Calculations on gaseous Al(OH2) (name: aquaaluminium) with ωB97M-V without VV10//ωB97X-D3(BJ) (remark: not checked against measurements; a structure keeps a stray imaginary mode) yield a mean static electronic polarizability of 14.6 Å³.
Calculations on gaseous Ga(tBu)3 (name: tris(tert-butyl)gallium) with ωB97M-V without VV10//ωB97X-D3(BJ) (remark: not checked against measurements) yield a mean static electronic polarizability of 26.8 Å³.
Calculations on gaseous Mo(SiMe3)F5 (name: pentafluoro(trimethylsilyl)molybdenum) with ωB97M-V without VV10//ωB97X-D3(BJ) (remark: not checked against measurements) yield a mean static electronic polarizability of 16.5 Å³.
With ωB97M-V without VV10//ωB97X-D3(BJ), we obtain for gaseous IrCp(CO)(OH2) (name: aqua(carbonyl)(cyclopentadienyl)iridium) (remark: not checked against measurements) a mean static electronic polarizability of 16.8 Å³.
Calculations on gaseous HfF(NMe2) (name: (dimethylamido)fluorohafnium) with ωB97M-V without VV10//ωB97X-D3(BJ) (remark: not checked against measurements) yield a mean static electronic polarizability of 16.1 Å³.
With ωB97M-V without VV10//ωB97X-D3(BJ), we obtain for gaseous BeMe (name: methylberyllium) (remark: not checked against measurements) a mean static electronic polarizability of 7.02 Å³.
Calculations on gaseous SiOF (name: fluorooxosilicon) with ωB97M-V without VV10//ωB97X-D3(BJ) (remark: not checked against measurements) yield a mean static electronic polarizability of 4.65 Å³.
With ωB97M-V without VV10//ωB97X-D3(BJ), we obtain for gaseous Ir(MeCp)(C4H6) (name: (butadiene)(methylcyclopentadienyl)iridium) (remark: not checked against measurements) a mean static electronic polarizability of 21.3 Å³.
Calculations on gaseous CuCp(CO) (name: carbonyl(cyclopentadienyl)copper) with ωB97M-V without VV10//ωB97X-D3(BJ) (remark: not checked against measurements) yield a mean static electronic polarizability of 14.1 Å³.
Calculations on gaseous BeCl (name: beryllium monochloride) with ωB97M-V without VV10//ωB97X-D3(BJ) (remark: not checked against measurements) yield a mean static electronic polarizability of 6.12 Å³.
Calculations on gaseous LaCl2(SMe) (name: dichloro(methanethiolato)lanthanum) with ωB97M-V without VV10//ωB97X-D3(BJ) (remark: not checked against measurements) yield a mean static electronic polarizability of 16.2 Å³.
Calculations on gaseous Nb(OEt) (name: ethoxoniobium) with ωB97M-V without VV10//ωB97X-D3(BJ) (remark: not checked against measurements) yield a mean static electronic polarizability of 17.6 Å³.
With ωB97M-V without VV10//ωB97X-D3(BJ), we obtain for gaseous Nb(OEt)5 (name: pentaethoxoniobium) (remark: not checked against measurements) a mean static electronic polarizability of 29.2 Å³.
Calculations on gaseous AlCl3(PMe3) (name: trichloro(trimethylphosphine)aluminium) with ωB97M-V without VV10//ωB97X-D3(BJ) (remark: not checked against measurements) yield a mean static electronic polarizability of 18.9 Å³.
With ωB97M-V without VV10//ωB97X-D3(BJ), we obtain for gaseous RuFCl3 (name: trichlorofluororuthenium) (remark: not checked against measurements; a ground state's spin is unsure) a mean static electronic polarizability of 12.9 Å³.
With ωB97M-V without VV10//ωB97X-D3(BJ), we obtain for gaseous AsEt3 (name: triethylarsine) (remark: not checked against measurements) a mean static electronic polarizability of 16.5 Å³.
With ωB97M-V without VV10//ωB97X-D3(BJ), we obtain for gaseous Mo(CO)2(NO) (name: dicarbonyl(nitrosyl)molybdenum) (remark: not checked against measurements) a mean static electronic polarizability of 14.2 Å³.
With ωB97M-V without VV10//ωB97X-D3(BJ), we obtain for gaseous Sn(OH)(dmamp) (name: (1-dimethylamino-2-methyl-2-propoxo)(hydroxo)tin) (remark: not checked against measurements) a mean static electronic polarizability of 19.5 Å³.
With ωB97M-V without VV10//ωB97X-D3(BJ), we obtain for gaseous SeO2F (name: fluorodioxoselenium) (remark: not checked against measurements) a mean static electronic polarizability of 5.77 Å³.
With ωB97M-V without VV10//ωB97X-D3(BJ), we obtain for gaseous WF5(OH) (name: pentafluoro(hydroxo)tungsten) (remark: not checked against measurements) a mean static electronic polarizability of 7.59 Å³.
Calculations on gaseous CHF2I (name: difluoroiodomethane) with ωB97M-V without VV10//ωB97X-D3(BJ) (remark: not checked against measurements) yield a mean static electronic polarizability of 7.55 Å³.
With ωB97M-V without VV10//ωB97X-D3(BJ), we obtain for gaseous MoCl(OEt) (name: chloro(ethoxo)molybdenum) (remark: not checked against measurements) a mean static electronic polarizability of 13.5 Å³.
Calculations on gaseous TiCl4(PMe3) (name: tetrachloro(trimethylphosphine)titanium) with ωB97M-V without VV10//ωB97X-D3(BJ) (remark: not checked against measurements) yield a mean static electronic polarizability of 24.1 Å³.
With ωB97M-V without VV10//ωB97X-D3(BJ), we obtain for gaseous PtHMe3 (name: hydridotrimethylplatinum) (remark: not checked against measurements) a mean static electronic polarizability of 12.7 Å³.